| compound | space group | system | functional | remark | result |
|---|---|---|---|---|---|
| Ti2N | P42/mnm | titanium-site indium (InTi), Δμi ≤ 0 and vacancy E_f ≥ 0 as the only bounds on the rich limits, no limits from other compounds | r²SCAN | not checked against measurements | defect formation energy of dissolved In, Ti-rich chemical potentials, bulk In reference 3.93 eV; defect formation energy of dissolved In, N-rich chemical potentials, bulk In reference 1.72 eV |
| monoclinic HfO2 | - | pair made of hafnium-site lanthanum and hafnium-site zirconium (LaHf–ZrHf), charge +1, spin 1, about C1 symmetry, nucleus: Hf with 7 O at 2.00 to 2.30 Å, 3.98 Å from the atom with the most spin | HSE06 | the isotropic part lacks core polarization | principal component of A(¹⁷⁷Hf) with the smallest absolute value -10.6 MHz; principal component of A(¹⁷⁷Hf) with the second-largest magnitude -11.8 MHz; ¹⁷⁷Hf A-tensor eigenvalue of largest magnitude -13.0 MHz |
| SiH2I2 adsorbed on Ru/Si-terminated CsCl-type RuSi(110) precovered with 12.3 O per nm² | - | 0.97 nm² cell | rev-vdW-DF2 | this method missed its lab check on clean surfaces; the surface itself rearranges; the layer rearranges into a lower form than its reference; it may split as it lands; the search may have missed a lower arrangement of the layer; may include a further rebuilding of the surface; it binds differently on the clean surface | adsorption energy penalty vs. the clean surface (positive = weaker binding) 1.29 eV |
| HCl on Al/Co-terminated CoAl(110) with 6.6 preadsorbed H atoms/nm² | - | simulation cell of 0.91 nm² in the surface plane | r2SCAN+rVV10//rev-vdW-DF2 | the same calculation in rev-vdW-DF2 missed its lab check on clean surfaces; the slab's lower magnetic state isn't used | ΔE_ads (negative for stable adsorption) -0.28 eV; adsorption energy penalty vs. the clean surface (positive = weaker binding) -0.02 eV |
| amorphous In-Ga-Zn oxide (In:Ga:Zn = 5:1:3) | - | In atom (bonded to 5 O; 3.79 Å from the defect) at an O vacancy holding one H (charge -1; as H on metal; the missing O was bonded to 4 In; nearest metals In at 1.7 Å, In at 1.8 Å, In at 2.2 Å, In at 2.4 Å and Zn at 3.2 Å) | LAK on r2SCAN geometries | such values missed their lab check, which had only other elements; a learned potential made the glass; it may ionize in a larger cell; metals trap two of the electrons, and in HSE06 such forms are almost never as stable as charge +1 | C_Q (e²qQ/h) of ¹¹⁵In 114 MHz |
| Nb cluster with 5 atoms on Mo(110) | - | without surface reaction | r2SCAN+rVV10 | this method missed its lab check | heaped or upright minus flat-lying energy difference 1.20 eV |
| OH-terminated α-cristobalite SiO2(101) with 4.9 single Si-OH groups per nm² | - | band of the torsion of OH bonded to Si (one mode per cell) at the reacting site after the step O-HfCl3* + MeNH2 → O-HfCl2(NHMe)* + HCl (earlier: HfCl4 binds at O-H and loses Cl as HCl), lateral cell size 1.6 nm² | r2SCAN+rVV10 | not checked against measurements; the product may have lower forms | IR band intensity per simulation cell (electric field along the surface normal) 1.0 km/mol |
| Nb segregated at the Σ3 (112)[1-10] symmetric tilt grain boundary in fcc Cu | - | solute on the most highly compressed Cu site, 0.63 nm² of boundary per solute atom | r²SCAN | this method missed its lab check | segregation energy relative to a substitutional site in bulk Cu (negative = favorable segregation) 0.39 eV |
| amorphous indium gallium zinc oxide with an atomic ratio of In:Ga:Zn = 1:1:4 | - | O atom (bonded to 1 In and 3 Zn; 3.34 Å from the defect) at an O vacancy with one H 3.4 Å away (charge -1; as H on metal; the missing O was bonded to 1 Ga and 2 Zn; the metals nearest to the vacant site are Zn at 1.6 Å, Zn at 1.7 Å, Zn at 2.1 Å, Zn at 2.2 Å and Zn at 3.3 Å) | LAK on r2SCAN geometries | such values missed their lab check; a learned potential made the glass; it may ionize in a larger cell; metals trap two of the electrons, and in HSE06 such forms are almost never as stable as charge +1; includes a lasting rearrangement of the glass | ¹⁷O NMR quadrupolar coupling parameter C_Q 2.35 MHz |
| polar o-phase of Hf0.5Zr0.5O2 (Pca2₁) | - | (011) film with εxx = εyy = +2% in the film plane, one Hf16Zr16O64 SQS supercell, homogeneous reversal, former spacer layers carrying the polarization afterwards and former polar layers acting as spacers | r2SCAN+rVV10 | - | mean anion displacement relative to the cations 0.537 angstrom; average dynamical charge per anion along the switching path -1.93 e |
| monolayer of Al2SeTe2 adopting the α-In2Se3 structure, layer sequence Te–Al–Te–Al–Se from top to bottom | - | optimized from a polar initial structure, lower metal tetrahedrally and upper metal octahedrally coordinated | HSE06 on r2SCAN+rVV10 geometries | not checked against measurements; another form is lower than the polar one | OOP 2D polarization (positive when pointing up) -12.50 pC/m; change in electrostatic potential from the vacuum below to the vacuum above -1.411 V |
| amorphous indium gallium zinc oxide with an atomic ratio of In:Ga:Zn = 2:1:3 | - | Zn atom (bonded to 4 O; 3.27 Å from the defect) at an O vacancy holding one H (charge -1; as H on metal; the missing O was bonded to 2 In and 2 Zn; nearest metals Zn at 1.8 Å, Zn at 1.9 Å, In at 2.4 Å, In at 3.1 Å and Zn at 3.5 Å) | HSE06 on r2SCAN geometries | such values missed their lab check; a learned potential made the glass; the structure isn't a minimum in HSE06; it may ionize in a larger cell; metals trap two of the electrons, and in HSE06 such forms are almost never as stable as charge +1 | ⁶⁷Zn C_Q 22.1 MHz |
| decomposition of surface-bound SiHCl3 to surface-bound SiCl3 and H on Si-terminated ZrSi2(021) (c < a < b) | - | - | rev-vdW-DF2 | this method missed its lab check | ETS − EIS, with the adsorbed reactant as initial state 0.14 eV; TS energy vs. gas-phase reactant -0.25 eV |
| CH3C(CH2)CH2 adsorbed on the Al/Cu-terminated (101) surface of θ-CuAl2 | - | - | rev-vdW-DF2 | the surface itself rearranges | net Bader charge of the adsorbate -0.65 e; change in work function due to adsorption of one adsorbate per 1.41 nm² -0.39 eV; harmonic ν_max of the adsorbate 3108 cm-1 |
| thermal ALD of MoSi2 on Si-terminated hexagonal MoSi2(10-11) from Mo(N(CH3)2)4, then SiCl4, then H2 | - | doses: 10 Pa for 2 s then 100 Pa for 10 s then 100 Pa for 10 s, with 5 s purges | a mean-field microkinetic model on optB88-vdW//rev-vdW-DF2 (worse than guessing on published processes) | this model missed its lab check; growth from the precursor alone may be false; the model has no sink for the precursor's carbon, so any that stays limits growth; saturation is unsure, as dense layers rebuild the surface; unlimited, CVD-like growth from an endless supply of gas, off the film's composition, with solid C favoured | net Mo deposition per ALD cycle at 200 °C 3500 atoms/nm²; net Si deposition per ALD cycle at 200 °C 0.00 atoms/nm² |
| A-type La2O3 | - | pair made of lanthanum-site yttrium and interstitial oxygen (Y(La)–O(i)), 0 charge state, on the 6-fold coordinated O site (O–La = 2.73 Å) | r²SCAN | such values missed their lab check | initial-state O 1s core-level shift ΔEB with respect to the perfect crystal for the atom at 4.9 Å from the defect centre 0.06 eV |